formula; case; functional; remark; transition level above valence band of Si (+2/+1) [eV]
oxygen vacancy near the interface of silicon (001) with Si4O5N2; 4.7 Å into the amorphous Si4O5N2 from interface 1; HISS; "one site in one model; one charge is only metastable; the defect moves or rebonds away from this site; its rebonding leaves an atom further out short of a bond; the same calculation in HSE06 missed its lab check"; -0.20